{"formula": "(2×1)-reconstructed Si(100) surface with each dimer capped by one OH and one H and all OH on the same side of the row", "case": "band of the O-H stretch of OH bonded to Si (2 modes per cell) at the reacting site before the step O-H* + MoO2Cl2 → O-MoO2Cl* + HCl, in-plane cell area of 1.2 nm²", "xc": "PBEsol", "remark": "not checked against measurements; rough, from few k-points", "infrared intensity per cell, sum of the two in-plane polarizations [km/mol]": 140}
{"formula": "a-SiO2 (4.1 OH/nm²)", "case": "band of the Si-H stretch of SiH3 bonded to O (the higher in wavenumber of 2 such; one mode per cell) at the reacting site before the step O-H* + O-SiH3* → (O)2SiH2* + H2 (earlier: SiH3(NiPr2) binds at O-H and loses NiPr2 as HNiPr2), in-plane cell area of 1.5 nm²", "xc": "PBEsol", "remark": "not checked against measurements; one small patch, and a learned potential made the glass", "infrared band strength per cell for out-of-plane polarisation [km/mol]": 0.0}